Computed values

* TiN/HfO2 (1.9 nm)/SiO2 (0.7 nm) with 3 N in the oxygen plane and 4 Mo in the contact plane: PBEsol work of separation 7.29 J/m²
* LiPbF3 (R3m, rhombohedral): r2SCAN volume 12.2 Å³ per atom